gas-phase ion-pair formation e⁻ + ZrCl4(NCMe) → ZrCl4⁻ + MeCN⁺ + e⁻, NCMe: acetonitrile by PBE0-D3(BJ)//ωB97X-D3(BJ) (remark: not checked against measurements) -> thermodynamic energy threshold E_thr at 0 K 10.91 eV